Computed values

Formula; Symmetry; Case; Functional; Result
Ni2Si; P4/nmm; (100) surface, 11.9 Å film; HSE06; density of states within about 0.2 eV of the Fermi level 0.209 states/eV per atom
Co2Ge3; C2/c; (010) surface, 4.9 Å film; PBEsol; surface energy 1.1 J/m2